Li₂VTe₂ (#115) / r2SCAN / calculated bandgap: 0.0 eV